DFT results

## low-density amorphous InGaZnO₄ (5.53 g/cm³), O atom (neighbours Ga at 1.90 Å (which has 4 O), Zn at 2.09 Å (4 O), In at 2.14 Å (4 O), In at 2.58 Å (6 O); 4.12 Å from the defect) at an O vacancy holding one H (charge 0; as H on metal; the missing O was bonded to 1 In, 1 Ga and 1 Zn; nearest metals Zn at 1.8 Å, In at 2.4 Å, Ga at 2.8 Å, In at 3.2 Å and Zn at 3.4 Å)
LAK on r2SCAN geometries results
remark: not checked against measurements; a learned potential made the glass; it may ionize in a larger cell; this form is never the stable one in HSE06
oxygen-17 isotropic hyperfine coupling (HFC): -69.6 MHz
oxygen-17 principal hyperfine parameter A of smallest magnitude: -60.7 MHz
principal value of A(¹⁷O) with the second-largest magnitude: -60.9 MHz
principal ¹⁷O HFCC (largest in magnitude): -87.2 MHz